{"formula": "Mg10Ag3Ga3", "sg": "P-62m", "xc": "DFT (r2SCAN)", "imaginary dielectric function ε2 (interband only) at 3 eV": 6.8, "imaginary dielectric function ε2 (interband only) at 5 eV": 1.7}
{"formula": "Ta2Pd9Te", "sg": "P4/mmm", "xc": "DFT (r2SCAN)", "imaginary dielectric function ε2 (interband only) at 0.5 eV": 49, "imaginary dielectric function ε2 (interband only) at 0.75 eV": 29, "imaginary dielectric function ε2 (interband only) at 1 eV": 25, "imaginary dielectric function ε2 (interband only) at 1.25 eV": 28, "imaginary dielectric function ε2 (interband only) at 1.5 eV": 36, "imaginary dielectric function ε2 (interband only) at 2 eV": 30}
{"formula": "La2Pd2Zn", "sg": "P4/mbm", "xc": "DFT (r2SCAN)", "imaginary dielectric function ε2 (interband only) at 0.5 eV": 70, "imaginary dielectric function ε2 (interband only) at 0.75 eV": 50, "imaginary dielectric function ε2 (interband only) at 1 eV": 46, "imaginary dielectric function ε2 (interband only) at 1.25 eV": 28, "imaginary dielectric function ε2 (interband only) at 1.5 eV": 20, "imaginary dielectric function ε2 (interband only) at 2 eV": 13}
{"formula": "Y2Zn7In", "sg": "P-4m2", "xc": "DFT (r2SCAN)", "imaginary dielectric function ε2 (interband only) at 0.5 eV": 46, "imaginary dielectric function ε2 (interband only) at 0.75 eV": 39, "imaginary dielectric function ε2 (interband only) at 1 eV": 28, "imaginary dielectric function ε2 (interband only) at 1.25 eV": 21, "imaginary dielectric function ε2 (interband only) at 1.5 eV": 12, "imaginary dielectric function ε2 (interband only) at 2 eV": 11}